Computed values

At the PBE0@PBE level, a (010)-oriented wurtzite-derived magnesium germanium nitride surface (t_film = 10.0 Å) shows an ionization energy of 6.76 eV. At the revPBE level, a two-dimensional structure of As2Sb2SeTe5 (remark: doubtful) shows an ionization energy of 4.62 eV. At the GGA-PBE level, a two-dimensional structure of monoclinic ZrSn2Se6 in C2/m, #12 (1-layer slab) shows an ionization energy of 5.71 eV. According to DFT-LDA, a (11-20)-oriented trigonal InAlAsSb surface in P3m1, #156 (t_film = 6.5 Å) has an ionization energy of 5.16 eV. At the HSE06@PBE level, a (100)-oriented tetragonal Ga2AlP3 surface in I-4m2, #119 (t_film = 5.8 Å) shows an ionization energy of 5.96 eV. According to HSE06 hybrid DFT, a sheet of TiSSe has an ionization energy of 6.71 eV. According to r2SCAN meta-GGA, a (10-10)-oriented aluminum nitride surface (t_film = 8.1 Å) has an ionization energy of 5.79 eV. When AlN (P63mc) is measured, the ionisation energy is 9.5 eV (air-exposed epitaxial film, unchanged after sputter and anneal, synchrotron ARUPS). At the optB86b-vdW level, a two-dimensional structure of monoclinic CuAlI4 in C2/m, #12 (3L) shows an ionization energy of 4.92 eV. At the HSE06@PBE level, a Si-on-Ge substitution in a sheet of Sb2Ge3O9 (1 out of 6) shows an ionization energy of 7.40 eV. At the r2SCAN meta-GGA level, a (001)-oriented monoclinic InTaS2Se2 surface in P2_1/c, #14 (t_film = 12.7 Å) shows an ionization energy of 6.05 eV. According to GGA-PBE, a (10-10)-oriented indium(III) nitride surface (t_film = 6.1 Å) has an ionization energy of 5.13 eV. According to GGA-PBE, the (100) surface of Sr2HfTiO6 in I4/m (5.7 Å film) has an ionization energy of 5.32 eV. According to GGA-PBE, a two-dimensional structure of Hf2ZrSeS5 has an ionization energy of 6.08 eV. According to GGA-PBEsol, a (001)-oriented monoclinic Co2SbAsSe2 surface in P2_1, #4 (t_film = 11.6 Å) has an ionization energy of 4.80 eV. At the vdW-DF-cx level, a (110)-oriented cubic lithium tetrafluoroaluminate surface in P-43m, #215 (t_film = 8.8 Å) shows an ionization energy of 9.44 eV. According to GGA-PBEsol, a (001)-oriented monoclinic cadmium metastannate surface in C2/m, #12 (t_film = 21.1 Å) has an ionization energy of 6.98 eV.